DFT results

We ran DFT-HSE06 on Be1 Cd2 Hg2 S5 in P1 and found that its calculated VBM–CBM gap is 1.88 eV. We ran DFT-PBEsol on Be1 S2 Zn1(100) surface in Pna2₁ (9.3 Å film) and found that its electron affinity χ is 3.00 eV. We ran DFT (LDA) on a neutral Cs vacancy (10-fold site) in Cs3PdH5 in P4/mbm (36-atom cell, from the pure elements) (remark: doubtful: it includes the strain energy of another functional's geometry) and found that its formation energy is 3.07 eV. When the Sn_Fe defect in Fe1 Ir3 in Pm3̄m (1 in 8) is calculated with DFT-PBEsol (remark: doubtful: differences from other cells or methods may come from unequal k-meshes, smearings or other settings), the electronic density of states near the Fermi level (within about 0.4 eV) is 1.136 states/eV per atom, the degree of spin polarisation around EF is 9.06 %, the net spin magnetic moment per cell is 2.05 Bohr magnetons and the max. atomic spin moment ms is 2.400 Bohr magnetons. We ran DFT-PBEsol on ordered ZnAs₀.₂₅P₁.₇₅ in P1 and found that its cell volume per atom is 19.8 Å³/atom. When As1 K1 Rb2 in Cmcm is calculated with SG4, the calculated VBM–CBM gap is 0.00 eV. We ran r²SCAN-L on the Si_Al defect (next to 8 Al, 2 Sc and 2 Ti) in Al6 Sc1 Ti1 in P4/mmm (1 in 24) and found that its electronic density of states near the Fermi level (within about 0.4 eV) is 0.447 states/eV per atom. We ran EAM (force field) on Co4 Ti5 W1(110) surface in P4/mmm (8.5 Å film) and found that its surface energy σ is 1.75 J m-2. When Ba1 Bi1 Mg2 Sb1 in Cm is calculated with DFT-HSE06, the calculated VBM–CBM gap is 1.25 eV. We ran DFT-HSE06 on the Cu_Zn defect in Cd1 S2 Te1 Zn2 in Imm2 (25% Cu) and found that its calculated HOMO-LUMO energy gap ΔEHL is 0.000 eV. We ran TASK on Be substituting for N (site 1 of 2) in IrN2 in P21/c (1 in 24) and found that its calculated largest spacing between adjacent energy levels near the Fermi level is 0.244 eV and its calculated HOMO-LUMO energy gap ΔEHL is 0.000 eV. We ran DFT-PBEsol on a (100) thin film of Hg5 Mn2 (about 10 Å thick) and found that its calculated VBM–CBM gap is 0.00 eV. We ran DFT-PBEsol on Y3Cu2In3 in P-62m and found that its frequency of the lowest Γ-point optical mode (negative values denote imaginary frequencies) is 83.88 cm⁻¹. When In3 Sb1 Te2(100) surface in Immm (6.5 Å film) is calculated with DFT-r2SCAN, the surface energy σ is 0.47 J m-2. We ran DFT-r2SCAN on the Si_Ga defect in Ca1 Ga2 Mg5 in Immm (1 in 6) and found that its average nearest-neighbor distance at the 9-coordinate dopant site is 2.881 Å and its volume change per atom is -0.749 %. We ran r²SCAN+SOC on Lu1 Po1(110) surface in Fm3̄m (8.7 Å film) and found that its electronic density of states near the Fermi level (within about 0.2 eV) is 1.017 states/eV per atom. When Cs1 K1 Mg2 Sb2 in P4mm is calculated with DFT-r2SCAN, the cell length a is 4.878 Å and the lattice constant c is 8.853 Å. We ran r²SCAN+SOC on C2 Y3(112̄0) surface in R3̄m (3.6 Å film) and found that its electronic density of states near the Fermi level (within about 0.2 eV) is 0.563 states/eV per atom. When Cs1 H1 S1(101) surface in I4/m (18.0 Å film) is calculated with DFT-HSE06, the z_max − z_min of the slab's atomic positions is 15.60 Å and the separation of the closest pair of atoms is 1.345 Å. We ran DFT-PBEsol on a (001) thin film of As2 Mg1 (about 8 Å thick, with P for the outermost As) and found that its electron affinity χ is 3.67 eV. When the Nb_Mo (q = 0) defect (site 1 of 3) in Mo7 Nb1 in R3̄m (32-atom cell) is calculated with DFT-PBEsol, the electronic density of states near the Fermi level (within about 0.4 eV) is 0.531 states/eV per atom. We ran DFT-HSE06 on As2 Ba1 P1(001) surface in C2/m (13.5 Å film) and found that its ionization potential (IP) is 4.12 eV. We ran r²SCAN+SOC on the Cd_Pd defect (next to 5 Pd and 5 Ti) in Pd5 Ti3 in P4/mmm (10% Cd) and found that its electronic density of states near the Fermi level (within about 0.4 eV) is 0.717 states/eV per atom. We ran DFT-r2SCAN on a neutral As-on-Y antisite in YZrAs in I4/mmm (30-atom cell) and found that its mean radial displacement of the defect's first coordination shell (positive outward) is 0.150 Å and its largest atomic shift in the host crystal is 0.165 Å.